Calculated properties

Within r²SCAN, neutral interstitial N in rhombohedral Hf2ZrCr2N5 (R-3m, #166) (periodic cell with 40 atoms) is found to have a density of states within about 0.4 eV of the Fermi energy of 0.228 states/eV per atom, a spin polarization around the Fermi energy of -11.59 %, a net μ_spin per cell of 21.6 μ_B and a maximum local spin moment of 2.513 μ_B.